{"formula": "Sc2InAlN4", "sg": "P4mm", "case": "+2.25% biaxial strain in the (001) plane, other dimensions held", "xc": "PET-OMat-S (machine-learned potential)", "strain energy [meV/atom]": 14.21, "avg. in-plane stress (+ = tension) [GPa]": 8.418}
{"formula": "YCuPb5", "sg": "P4/mmm", "xc": "HSE06", "remark": "without LO-TO splitting", "ω_max(Γ) [cm⁻¹]": 118}
{"formula": "monoclinic Ru2As3Bi", "sg": "Pm", "xc": "PBEsol+DMFT", "largest paramagnetic-state d-shell local moment at long times [Bohr magnetons]": 0.031, "largest equal-time local magnetic moment of any d shell [Bohr magnetons]": 1.434, "mass enhancement factor": 1.088}
{"formula": "hexagonal Pd2Si3", "sg": "P63/mmc", "xc": "HSE06", "N(E) within ~0.2 eV of E_F [states/eV per atom]": 0.222}